Simulation summary

When beryllium rhenium nitride (BeReN₂) (P6₃/mmc) is calculated with r²SCAN, the formation energy per atom is -0.15 eV/atom. We ran PET-OMat-S+D3(BJ) (machine-learned potential) on In₂Ga₂SSe₃ (P3m1) (biaxially strained by +4.5% in the (0001) plane) (remark: without LO-TO splitting) and found that its top zone-centre optical mode is 260 1/cm. When a sheet of Al3In2GaSe6Te3 is calculated with PBEsol, the average nearest-neighbor distance is 2.529 Å, the geometric thickness (center to center of the outermost atoms) is 6.521 Å, the cell length a is 6.810 Å and the avg. NN distance at the Al site (6 neighbors) is 2.755 Å. We ran r²SCAN on a sheet of TiSeTe and found that its valence band maximum below the vacuum level is 5.46 eV.